First-principles data

compound & system & functional & E$_{strain}$ [meV/atom] & direction-averaged in-plane stress σ$_{ip}$ (positive for tension) [GPa] \\
\hline
dhcp Pd & ε$_{biax}$ = +3% in the (0001) plane, all other strains zero & PET-OMat-S (machine-learned potential) & 27.48 & 8.776 \\